- Y$_4$Pd$_3$ (space group I$\bar{4}$3d), (211) face: r²SCAN surface energy 1.10 J/m2
- Ni$_3$PtGa$_3$Al (space group R3), (11$\bar{2}$3) face, without spin polarization: r²SCAN surface energy 1.61 J/m2
- KSrCaNF$_2$ (space group R3m), (0001) face: r²SCAN (remark: may be polar) surface energy 0.58 J/m2
- Tl$_2$GeO$_3$ (space group P$\bar{1}$), (010) face: r²SCAN surface energy 0.25 J/m2
- Cd$_6$GeTe$_8$ (space group F$\bar{4}$3m), (111) face: r2SCAN+rVV10 surface energy 0.32 J/m2
- YNi$_7$O$_{12}$ (space group Im$\bar{3}$), (110) face: r²SCAN surface energy 1.78 J/m2
- InAl4P5 (space group Cmc21), (530) surface: r²SCAN surface energy 0.88 J/m2
- K2Hf2Se5 (space group Cmc21), (130) surface: r²SCAN (remark: perhaps lowered by a distortion) surface energy 0.44 J/m2